When Hf1 N1 Ta1 (Pm) (Pm order with 42% unlike pairs) is calculated with LAK (remark: doubtful: it includes the strain energy of another functional's geometry), the energy relative to the Pm order with 50% unlike pairs is 4.854 meV/atom.
When ordered MoS₁.₂₅Se₀.₇₅ (Pm) (Pm order with 35% unlike pairs) is calculated with SevenNet-l3i5+D3(BJ) (machine-learned potential), the energy relative to the Pm order with 50% unlike pairs is -3.693 meV/atom.
We ran PBE+D3(BJ) on In2SeS (Pm) (Pm order with 56% unlike pairs) and found that its energy relative to the Pm order with 50% unlike pairs is -0.732 meV/atom.
When ordered SnS₁.₂₅Se₀.₇₅ (Pm) (Pm order with 33% unlike pairs) is calculated with r2SCAN+D3(BJ), the energy relative to the Pm order with 50% unlike pairs is 3.099 meV/atom.